Within r2SCAN+rVV10, tetragonal BaSr₂GaS₄Cl (space group I4/mcm, no. 140) is found to have a theoretical band gap Eg of 3.43 eV. Within r2SCAN with independent particles and HSE06's gap, at 589 nm, Ba8Ti3SiS16 (space group Pm) is found to have a Δn at 589 nm (for hν < direct Eg) of 0.013 and a refractive index n at 589 nm (below the direct band gap) of 2.33. rhombohedral ZnIn₂GeO₆ (space group R3, no. 146) was studied in r2SCAN, where its D_calc equals 6.92 g/cm3 and its cohesive energy of the solid equals 4.47 eV atom⁻¹. Within r2SCAN, tetragonal rubidium uranate (space group I4/mmm, no. 139) is found to have a D_calc of 5.92 g/cm3, a formation energy with respect to competing phases of -90 meV per atom and a cohesive energy of the solid of 5.46 eV atom⁻¹.